DFT results

PBEsol at r2SCAN's lattice gives a Pᵢ center in zinc blende indium phosphide (charge -1, C2 symmetry) (remark: may depend on the cell's size and k-points) a P-P bond distance at the defect site of 2.202 Å.